| crystal | symmetry | functional | calculated band gap [eV] |
|---|---|---|---|
| monoclinic N₂PbSiTi₄ | #10 | HISS | 0.00 |